DFT results

optB88-vdW run on FeLaSi (space group P4/nmm), -3% (100) biaxial strain finished: average DOS within approximately ±0.2 eV of the Fermi level = 0.912 states/eV per atom, E(ε) − E(0) = 17.59 meV per atom, average in-plane normal stress (+ tensile, − compressive) = -4.966 GPa